Computed values

Calculations on the reaction MoF6 → MoF5* + F* at a full inhibitor layer of acetic acid (bound by AcOH → C2H3O2* + ½ H2; 7.4 per nm²), less one molecule per cell, on bare W(110) (1.48 nm² cell, gas at 10 Pa) with transition-state theory on rev-vdW-DF2//r²SCAN+rVV10 (remark: not checked against measurements; each molecule is taken to wait as the bound ion; the adsorbed precursor is ionized, so this holds only at about one per cell; with estimated vibrations) yield a Arrhenius activation energy of the reaction from the adsorbed state (400 °C) of 1.41 eV, a log10 of the rate constant of the reaction from the adsorbed state in s⁻¹ (400 °C) of 1.5 and a log10 of the forward rate per site in s⁻¹, ignoring the reverse reaction (400 °C) of 0.9.